Relaxed structures from a DFT study of a Ga dangling bond (backed by two As and one O) near the interface of Al2O3 on cation-terminated In0.5Ga0.5As(001)

They can include metastable forms and reference structures, such as a clean host or a free molecule. Learned potentials proposed many of the starting structures, and made any amorphous part.

A reaction's end (Al58As48Ga28H2In28O98, charge -1, net moment 1 μB), relaxed in HSE06:
262
Lattice="11.849 0 0 0 11.7451 0 0.4268 0.5867 31.418" pbc="T T T"
In 0.468 0.111 0.049
In 6.593 5.525 0.019
Ga 9.136 3.124 0.074
O 7.892 10.597 0.114
Ga 2.665 3.385 0.317
In 11.394 6.606 0.305
In 6.163 0.057 0.453
Ga 2.913 9.17 0.854
Ga 8.955 9.268 0.884
As 4.284 4.886 1.569
As 7.627 1.855 1.653
As 10.228 4.72 1.689
As 1.645 1.687 1.83
As 7.464 7.535 1.781
As 1.494 7.519 1.86
As 10.53 10.812 1.884
As 4.424 10.653 2.005
In 5.873 3.364 3.009
In 11.882 3.247 3.139
Ga 8.985 0.398 3.222
Ga 8.835 6.137 3.238
Ga 2.997 6.101 3.255
In 5.996 9.02 3.332
In 0.052 9.171 3.334
Ga 2.997 0.384 3.387
As 4.455 1.859 4.7
As 10.288 1.864 4.724
As 1.612 4.662 4.716
As 7.487 4.661 4.686
As 4.301 7.635 4.75
As 10.276 7.615 4.694
As 7.611 10.603 4.679
As 1.676 10.586 4.808
In 6.006 0.319 6.144
Ga 8.939 9.114 6.148
In 11.874 0.347 6.165
Ga 3.023 3.245 6.169
Ga 8.894 3.264 6.18
In 5.951 6.173 6.16
In 11.89 6.173 6.161
Ga 3.017 9.116 6.247
As 1.654 1.782 7.649
As 10.287 4.716 7.647
As 7.559 7.654 7.63
As 10.303 10.582 7.632
As 7.571 1.772 7.67
As 4.376 4.707 7.657
As 1.63 7.635 7.67
As 4.411 10.604 7.655
Ga 3.021 0.31 9.102
Ga 8.95 0.296 9.106
In 11.895 3.245 9.104
In 5.979 3.252 9.12
Ga 3.014 6.17 9.104
Ga 8.936 6.192 9.091
In 5.98 9.117 9.116
In 11.882 9.117 9.109
As 4.388 1.775 10.584
As 10.327 1.753 10.59
As 1.633 4.732 10.578
As 7.587 4.731 10.583
As 4.4 7.61 10.582
As 10.314 7.624 10.591
As 1.635 10.587 10.568
As 7.59 10.569 10.587
In 6.027 0.337 12.033
Ga 3.007 3.26 12.004
Ga 8.97 3.261 12.019
Ga 2.986 9.074 11.978
Ga 8.939 9.076 12.039
In 11.915 0.29 12.082
In 6.019 6.185 12.086
In 11.916 6.181 12.09
As 4.383 10.537 13.37
As 1.638 1.846 13.5
As 7.612 1.838 13.503
As 4.396 4.686 13.497
As 10.3 10.518 13.512
As 10.348 4.674 13.557
As 7.633 7.618 13.593
As 1.648 7.675 13.563
Ga 3.062 0.3 14.763
Ga 8.979 0.324 14.903
Ga 3.04 6.149 14.942
In 5.975 9.173 14.901
In 5.955 3.226 15.006
In 11.923 3.254 15.106
Ga 9.006 6.095 15.072
In 11.798 9.029 15.068
As 1.596 10.727 16.229
As 4.51 1.494 16.337
As 7.46 10.778 16.323
As 4.499 7.59 16.381
As 10.368 1.622 16.5
As 7.628 4.569 16.53
As 1.765 4.729 16.5
As 10.39 7.457 16.682
Ga 2.899 9.073 17.414
Ga 8.767 9.121 17.506
Ga 3.082 2.928 17.636
In 6.408 6.469 17.8
In 0.414 0.523 18.021
Ga 8.869 2.848 18.01
O 1.54 8.013 18.167
In 6.105 0.407 18.278
In 0.501 6.207 18.314
O 7.386 8.174 18.394
O 1.637 2.137 18.588
O 7.869 1.503 18.928
O 4.356 3.339 18.95
H 9.627 3.75 19.026
O 2.849 10.024 19.099
O 8.784 10.159 19.131
O 3.408 6.024 19.526
O 4.375 0.704 19.595
Al 1.394 8.991 19.606
O 5.762 10.257 19.685
O 0.761 4.633 19.766
Al 4.612 4.839 19.8
O 6.096 5.837 19.787
Al 7.251 9.303 19.767
O 11.55 9.346 19.861
O 11.681 11.773 19.941
Al 1.192 2.967 20.077
Al 10.232 10.641 20.137
Al 4.082 10.792 20.149
O 11.83 6.961 20.47
Al 4.419 2.249 20.576
Al 8.06 1.471 20.749
O 11.508 2.503 20.811
O 6.321 2.203 20.896
Al 3.145 6.812 21.011
O 2.314 8.319 20.957
O 9.62 0.485 21.117
O 2.644 2.935 21.091
O 7.241 8.205 21.194
Al 0.506 5.516 21.251
Al 11.057 8.342 21.346
O 4.801 4.017 21.378
Al 6.245 6.708 21.36
O 9.634 9.534 21.415
O 8.618 3.091 21.495
Al 11.467 0.85 21.638
O 3.242 10.615 21.801
Al 10.345 3.282 21.94
Al 6.759 3.677 21.909
O 7.394 11.917 21.907
O 2.168 5.658 21.996
O 4.603 6.924 21.99
O 4.359 1.187 22.16
O 11.012 4.903 22.233
O 6.98 5.427 22.344
O 1.302 0.917 22.376
Al 3.116 4.08 22.441
O 9.948 7.384 22.467
Al 8.543 8.539 22.494
O 0.391 9.037 22.53
Al 2.206 9.245 22.477
Al 6.038 1.077 22.6
Al 9.03 11.471 22.798
Al 2.925 12.105 22.81
O 10.916 11.418 23.016
O 11.066 2.289 23.226
O 6.578 2.675 23.349
Al 10.336 6.028 23.495
O 1.655 3.736 23.606
O 2.932 8.089 23.632
O 4.207 4.748 23.696
O 8.592 9.944 23.663
Al 1.1 2.045 23.786
Al 3.854 6.551 23.815
O 7.651 7.665 23.822
Al 11.856 10.209 23.821
O 8.893 1.146 23.933
Al 7.341 5.964 24.03
O 1.84 10.317 24.065
O 9.006 5.15 24.209
O 2.852 1.283 24.345
O 11.81 6.343 24.441
O 6.226 12.181 24.358
Al 7.387 1.749 24.587
Al 1.24 5.093 24.735
O 5.319 6.792 24.753
Al 10.368 1.65 24.887
Al 8.216 8.915 25.095
Al 2.45 8.966 25.096
O 12.145 1.416 25.214
Al 5.09 4.665 25.248
O 6.856 4.766 25.225
O 11.072 9.531 25.236
O 2.686 5.925 25.256
O 6.394 9.52 25.39
O 9.528 7.53 25.533
O 10.303 3.333 25.748
Al 8.601 4.113 25.68
Al 11.458 7.751 25.708
Al 6.116 11.204 25.84
Al 3.743 1.464 25.878
Al 5.436 8.14 25.92
O 7.894 2.494 26.041
O 4.676 3.026 25.953
O 1.296 8.295 26.205
O 3.77 8.754 26.212
O 9.8 12.204 26.244
O 1.085 4.29 26.307
O 4.618 11.8 26.516
O 8.639 9.667 26.684
Al 10.332 10.476 26.704
Al 0.786 1.027 26.831
O 4.588 5.348 26.917
Al 2.669 5.095 27.034
O 2.439 1.478 27.107
Al 11.465 3.649 27.082
Al 9.429 6.637 27.05
O 11.192 6.566 27.062
O 6.629 7.447 27.075
O 12.139 11.155 27.057
O 8.805 5.013 27.21
O 6.988 12.03 27.181
Al 8.518 1.223 27.334
Al 2.643 8.085 27.6
Al 4.915 3.648 27.728
O 11.599 2.051 27.844
O 1.957 6.442 27.987
Al 7.664 8.809 28.034
Al 5.672 6.306 28.14
O 3.161 3.795 28.198
O 10.858 9.441 28.22
Al 5.456 12.092 28.347
O 6.36 4.569 28.428
O 4.211 7.548 28.383
O 6.088 9.676 28.438
O 4.953 2.075 28.455
O 8.923 2.607 28.461
Al 12.147 6.194 28.472
O 8.907 7.45 28.453
Al 0.394 10.412 28.624
Al 3.123 1.944 28.748
Al 8.115 4.158 28.662
O 11.796 4.476 28.675
O 1.993 9.519 28.678
O 9.269 12.007 28.792
O 3.756 11.881 29.119
Al 10.565 1.419 29.191
Al 5.226 8.53 29.438
Al 10.015 8.462 29.469
O 8.462 9.484 29.507
O 6.21 7.078 29.743
O 11.473 7.184 29.697
O 11.771 11.772 29.704
Al 3.061 10.463 29.752
Al 8.101 11.139 29.778
O 6.553 12.02 29.819
O 1.759 2.114 29.895
Al 0.675 3.512 30.018
O 8.522 4.671 30.3
O 10.933 2.645 30.556
O 4.194 9.356 30.58
H 4.125 3.296 30.758
O 1.482 4.644 31.067
O 10.427 8.786 31.202
O 2.165 10.792 31.224

A reaction's end (Al58As48Ga28H2In28O98, charge -1, net moment 1 μB), relaxed in HSE06:
262
Lattice="11.849 0 0 0 11.7451 0 0.4268 0.5867 31.418" pbc="T T T"
In 6.606 5.521 0.024
In 0.474 0.104 0.056
Ga 9.142 3.122 0.079
O 7.898 10.595 0.119
Ga 2.67 3.389 0.314
In 11.406 6.603 0.311
In 6.17 0.058 0.456
Ga 2.921 9.168 0.861
Ga 8.966 9.268 0.887
As 4.285 4.894 1.56
As 7.629 1.859 1.652
As 10.231 4.723 1.688
As 1.651 1.693 1.825
As 7.467 7.542 1.774
As 1.499 7.522 1.864
As 10.534 10.818 1.882
As 4.427 10.662 2.003
In 5.875 3.373 3
In 11.889 3.255 3.132
Ga 8.991 0.407 3.216
Ga 8.838 6.149 3.23
Ga 3.003 6.106 3.251
In 6.003 9.03 3.324
In 0.057 9.18 3.33
Ga 3.002 0.395 3.382
As 4.458 1.874 4.692
As 10.292 1.878 4.712
As 1.615 4.673 4.708
As 7.487 4.677 4.67
As 4.305 7.648 4.735
As 10.277 7.629 4.685
As 7.614 10.617 4.669
As 1.679 10.601 4.796
In 6.012 0.336 6.131
In 5.954 6.19 6.145
In 11.894 6.19 6.147
Ga 8.944 9.134 6.138
In 11.881 0.365 6.151
Ga 3.027 3.26 6.16
Ga 8.898 3.286 6.156
Ga 3.022 9.133 6.228
As 1.656 1.799 7.636
As 7.575 1.806 7.641
As 4.378 4.73 7.64
As 10.288 4.733 7.625
As 1.634 7.658 7.647
As 7.56 7.674 7.612
As 4.412 10.624 7.634
As 10.307 10.608 7.616
Ga 3.027 0.329 9.085
Ga 8.958 0.343 9.074
In 5.984 3.277 9.099
In 11.895 3.267 9.085
Ga 3.015 6.195 9.08
Ga 8.94 6.213 9.064
In 5.98 9.139 9.093
In 11.891 9.143 9.085
As 1.633 4.76 10.547
As 10.319 7.645 10.549
As 1.638 10.613 10.548
As 7.584 10.629 10.53
As 4.393 1.803 10.559
As 10.328 1.787 10.58
As 7.588 4.758 10.561
As 4.397 7.636 10.559
Ga 8.95 9.146 11.946
In 6.036 0.375 12.011
Ga 3.006 3.29 11.97
Ga 8.973 3.305 12.008
Ga 2.988 9.099 11.959
In 11.927 0.325 12.066
In 6.014 6.208 12.059
In 11.914 6.205 12.058
As 4.377 10.583 13.341
As 7.644 1.846 13.493
As 1.645 1.891 13.477
As 4.395 4.701 13.474
As 10.351 4.717 13.547
As 1.643 7.693 13.535
As 7.617 7.738 13.479
As 10.309 10.531 13.457
Ga 3.055 0.335 14.747
Ga 9.038 0.335 14.898
Ga 3.017 6.156 14.914
Ga 9.043 6.308 14.92
In 5.982 9.245 14.871
In 5.918 3.164 14.955
In 11.804 9.07 15.034
In 11.903 3.249 15.107
As 7.407 4.974 16.224
As 1.562 10.786 16.211
As 4.421 7.692 16.311
As 7.478 10.806 16.314
As 4.516 1.474 16.363
As 10.328 1.679 16.501
As 1.768 4.726 16.488
As 10.398 7.507 16.656
H 8.287 4.284 17.295
Ga 2.837 9.136 17.385
Ga 8.758 9.14 17.505
Ga 3.077 2.918 17.642
In 6.226 6.631 17.814
In 0.348 0.562 17.992
O 1.524 8.026 18.163
In 6.133 0.367 18.321
In 0.519 6.201 18.307
O 7.379 8.202 18.408
Ga 9.057 2.829 18.509
O 1.631 2.13 18.591
O 7.896 1.324 19.04
O 4.359 3.318 18.956
O 2.841 10.023 19.102
O 8.795 10.143 19.148
O 3.414 6.006 19.519
O 4.374 0.685 19.605
Al 1.401 8.988 19.613
O 5.761 10.236 19.715
O 0.753 4.616 19.764
Al 4.617 4.817 19.799
O 6.089 5.841 19.764
Al 7.266 9.303 19.798
O 11.567 9.35 19.902
O 11.644 11.787 19.928
Al 1.187 2.95 20.082
Al 10.232 10.627 20.156
Al 4.076 10.776 20.158
O 11.821 6.944 20.466
Al 4.416 2.222 20.589
Al 8.032 1.389 20.831
O 11.492 2.493 20.815
O 6.311 2.161 20.937
Al 3.145 6.789 21.008
O 2.316 8.297 20.958
O 2.642 2.92 21.095
O 9.616 0.448 21.184
Al 0.496 5.5 21.248
O 7.246 8.183 21.209
O 4.809 3.999 21.378
Al 6.248 6.687 21.357
Al 11.061 8.324 21.36
O 9.634 9.509 21.429
O 8.611 3.049 21.519
Al 11.457 0.834 21.66
O 3.234 10.591 21.807
Al 6.748 3.646 21.928
Al 10.339 3.263 21.962
O 2.164 5.637 21.99
O 4.604 6.899 21.987
O 7.375 11.867 21.981
O 4.341 1.163 22.18
O 11.011 4.884 22.243
O 6.98 5.402 22.341
O 1.298 0.901 22.384
Al 3.11 4.062 22.445
O 9.955 7.361 22.481
Al 8.549 8.513 22.51
Al 2.209 9.218 22.482
Al 6.015 1.05 22.642
O 0.396 9.004 22.555
Al 9.04 11.44 22.848
Al 2.912 12.071 22.83
O 10.927 11.397 23.057
O 11.065 2.265 23.236
O 6.57 2.653 23.376
Al 10.338 6.007 23.509
O 1.655 3.717 23.613
O 2.94 8.067 23.636
O 4.209 4.726 23.696
O 8.608 9.909 23.691
Al 1.104 2.025 23.8
Al 3.86 6.529 23.817
O 7.654 7.639 23.835
Al 11.866 10.18 23.844
O 8.889 1.126 23.964
Al 7.338 5.939 24.032
O 1.853 10.298 24.072
O 9.005 5.124 24.212
O 2.846 1.256 24.363
O 6.208 12.169 24.395
O 11.813 6.32 24.453
Al 7.38 1.729 24.615
Al 1.243 5.072 24.744
O 5.325 6.769 24.753
Al 10.371 1.63 24.906
Al 2.46 8.943 25.101
Al 8.221 8.883 25.114
O 12.147 1.408 25.231
O 6.855 4.744 25.23
Al 5.089 4.642 25.253
O 2.692 5.903 25.259
O 11.079 9.506 25.256
O 6.399 9.499 25.399
O 9.532 7.504 25.542
Al 8.602 4.095 25.69
Al 11.464 7.729 25.72
O 10.304 3.316 25.758
Al 3.745 1.441 25.893
Al 5.442 8.116 25.923
Al 6.115 11.177 25.867
O 4.675 3.006 25.961
O 7.893 2.48 26.064
O 1.306 8.274 26.21
O 3.779 8.732 26.218
O 1.089 4.273 26.316
O 9.805 12.185 26.261
O 4.617 11.777 26.541
O 8.643 9.644 26.698
Al 10.336 10.456 26.719
Al 0.789 1.013 26.847
O 4.593 5.331 26.921
Al 2.673 5.079 27.041
O 2.442 1.463 27.122
Al 11.467 3.634 27.091
Al 9.434 6.619 27.064
O 11.197 6.55 27.074
O 6.635 7.426 27.08
O 12.146 11.139 27.065
O 8.807 4.997 27.218
O 6.992 12.012 27.196
Al 8.522 1.205 27.35
Al 2.649 8.068 27.609
Al 4.919 3.633 27.735
O 11.6 2.038 27.855
O 1.961 6.426 27.993
Al 7.667 8.789 28.048
Al 5.677 6.29 28.147
O 3.166 3.782 28.206
O 10.863 9.428 28.232
O 6.362 4.554 28.435
O 4.215 7.53 28.393
O 6.092 9.657 28.443
Al 5.456 12.08 28.359
O 4.957 2.063 28.465
O 8.928 2.591 28.476
Al 12.153 6.18 28.484
O 8.913 7.434 28.466
Al 0.399 10.4 28.635
Al 8.118 4.142 28.67
O 11.796 4.463 28.682
O 1.999 9.505 28.684
Al 3.127 1.933 28.76
O 9.273 11.991 28.805
O 3.759 11.873 29.135
Al 10.566 1.408 29.203
Al 5.23 8.515 29.446
Al 10.021 8.449 29.48
O 8.464 9.467 29.52
O 6.219 7.066 29.746
O 11.479 7.174 29.704
O 11.777 11.763 29.711
Al 3.065 10.451 29.759
Al 8.103 11.124 29.786
O 6.554 12.005 29.826
O 1.763 2.107 29.905
Al 0.677 3.503 30.026
O 8.527 4.665 30.303
O 10.938 2.637 30.566
O 4.198 9.345 30.586
H 4.131 3.299 30.756
O 1.486 4.645 31.062
O 10.441 8.784 31.208
O 2.167 10.782 31.228
